Calculated properties

## amorphous InGaZnO4 of low density (5.24 g/cm³), O atom (bonded to 1 Ga and 2 Zn; 2.72 Å from the defect) at an O vacancy holding one H (charge -1; as H on metal; the missing O was bonded to 2 Ga and 1 Zn; nearest metals Ga at 2.0 Å, Ga at 2.2 Å, In at 2.6 Å, Zn at 2.6 Å and Ga at 3.3 Å)
r²SCAN results
remark: such values missed their lab check; a learned potential made the glass; it may ionize in a larger cell; metals trap two of the electrons, and in HSE06 such forms are almost never as stable as charge +1
¹⁷O C_Q: 5.71 MHz
asymmetry ηQ of the quadrupole coupling tensor: 0.46

## gaseous CrO2(OH)⁺, singlet, cation of: hydroxodioxochromium
ωB97X-D3(BJ) results
ZPE correction: 0.570 eV
lowest harmonic wavenumber ν̃_min: 230 cm-1
highest vibrational frequency in the harmonic approximation: 3723 cm-1

## single Cu adatom on W-substituted Ru(0001) (W in 1/4 of the top layer)
transition-state theory on PBEsol with r²SCAN+rVV10's prefactor results
remark: not checked against measurements; the added element's arrangement is assumed; only a scale, as the barrier is under 3 kT
single-path hopping rate in the most favourable direction at 400 °C: 1.2e+11 s⁻¹

## SiH2(CH3)2(a) → SiH(CH3)2(a) + H(a) on the Cu(111) facet
optB88-vdW//rev-vdW-DF2 results
remark: the same calculation in rev-vdW-DF2 missed its lab check
barrier height from the adsorbed reactant to the transition state: 0.11 eV
transition-state energy relative to the gas-phase reactant: -0.31 eV

## amorphous indium-zinc oxide (1:2 In:Zn), O atom (bonded to 1 In and 3 Zn; 3.25 Å from the defect) at an O vacancy holding two H (charge +2; as one H on metal and a hydroxyl; the missing O was bonded to 2 In and 2 Zn; nearest metals Zn at 2.0 Å, In at 2.1 Å, In at 2.6 Å, Zn at 3.0 Å and Zn at 3.0 Å)
HSE06 on r²SCAN geometries results
remark: such values missed their lab check; a learned potential made the glass; the sign means little, as η is near 1
¹⁷O C_Q: -2.15 MHz

## F/β-Mo2N(001) (bare surface), coverage of 0.69 × 10¹⁴ cm⁻²
r²SCAN+rVV10 results
remark: the surface is metastable, as it has a lower form; a bond of the surface opens
minimum F-Mo distance between adsorbate F and surface Mo: 1.92 angstrom

## wurtzite aluminum nitride, C dopant on a N site, charge -1, atom: Al with 1 C at 1.89 Å and 3 N at 1.91 to 1.92 Å, 1.9 Å from the defect
HSE06 ΔSCF on r²SCAN geometries results
remark: such values missed their lab check, which had only other elements
Al 2p core-level binding energy shift from the defect-free crystal: -1.30 eV

## α-cristobalite SiO2(101) with 4.9 single silanols per nm², etch step (*CH2)(*O)2SiF + H(g) → (*O)2SiF• + *CH3 (H• breaking the Si-C back bond, from the C side; CH2 in place of one of the site's O neighbours), 1.63 nm² cell
r²SCAN+rVV10 results
remark: this method missed its lab check on barriers; semilocal DFT tends to lower or remove radicals' barriers; the product probably lies well above its usual form
Eb,rev: 1.12 eV

## a-InGaZnO (In:Ga:Zn = 1:4:1), O atom (bonded to 1 In and 2 Ga; 2.06 Å from the defect) at interstitial H (charge +1; as a hydroxyl; nearest metals Ga at 2.5 Å, Ga at 2.5 Å, Ga at 2.7 Å, Ga at 2.7 Å and Ga at 2.8 Å)
HSE06 on r²SCAN geometries results
remark: such values missed their lab check; a learned potential made the glass
¹⁷O C_Q: -4.73 MHz

## amorphous In-Ga-Zn oxide (In:Ga:Zn = 1:3:2), O atom (bonded to 2 Ga and 2 Zn; 3.88 Å from the defect) at interstitial H (charge -1; as a hydroxyl; nearest metals Ga at 2.4 Å, Zn at 2.6 Å, In at 2.9 Å, Zn at 3.0 Å and Zn at 3.0 Å)
HSE06 on r²SCAN geometries results
remark: such values missed their lab check; a learned potential made the glass; metals trap two of the electrons, and in HSE06 such forms are almost never as stable as charge +1; includes a lasting rearrangement of the glass
¹⁷O C_Q: 3.55 MHz

## gaseous CF3COOH, name: trifluoroacetic acid
ωB97M-V//ωB97X-D3(BJ) results
IP_vert: 11.90 eV
first adiabatic ionization energy: 11.40 eV

## a free-standing (001) film of 6 cation layers cut from polar orthorhombic (Pca21) HfO2, polar axis c, with 4 H2O taken up on each face and 1 × (H⁺ taken off on the positive face and H⁺ added on the negative face) per 26 Å² cell
one-shot HSE06 on r²SCAN+rVV10 orbitals and geometries results
remark: not checked against measurements
γ_surf (mean of both faces, relative to the crystal and free H2O at 0 K): -0.72 J/m^2
formation energy relative to monoclinic P21/c bulk and gas-phase H2O at 0 K: -124.5 meV per cation
E_rel of the parent crystal (reference: bulk monoclinic P21/c): 71.9 meV per cation

## gaseous TaEtCl4, name: tetrachloro(ethyl)tantalum
ωB97M-V//ωB97X-D3(BJ) results
C 2p contribution to the hole orbital after ionisation without geometry relaxation: 46 %
Cl 3p contribution to the hole orbital after ionisation without geometry relaxation: 22 %
Ta 5d contribution to the hole orbital after ionisation without geometry relaxation: 16 %
H 1s contribution to the hole orbital after ionisation without geometry relaxation: 10 %
RMS radius of the orbital vacated by vertical ionization: 2.0 angstrom

## WF6 on the TiN(111) surface with a full monolayer of O substituting for the next N layer, not dissociated, surface concentration 1.08E14 cm-2
r²SCAN+rVV10 results
remark: an idealized termination
closest-contact distance between adsorbate F and surface Ti atoms not bonded to each other: 3.40 angstrom
largest change in d(W–F) from the free to the adsorbed molecule: 0.003 angstrom

## monoclinic ZrO2 (space group P21/c), Sn migration by the vacancy mechanism, path: the lowest for long-range travel along one line, on Zr's site, paired with a vacancy of Zr, charge -4
HSE06 results
remark: a rival form or path lies close; not checked against measurements
migration volume ΔVm = ∂Em/∂P: -0.9 Å^3
biaxial strain sensitivity of the activation energy for migration, (001) plane, tension positive: -75 meV/%
dE_m/dε (uniaxial stress ∥ [100], tensile ε > 0): 8 meV/%

## MoF6* on H-precovered Mo(110), 5.3 H nm⁻², periodic surface cell of 1.12 square nanometres
RPBE//rev-vdW-DF2 results
remark: the same calculation in rev-vdW-DF2 missed its lab check on clean surfaces
surface binding energy of the adsorbate, Eb (negative if bound): -1.57 eV
adsorption energy penalty vs. the clean surface (positive = weaker binding): -0.11 eV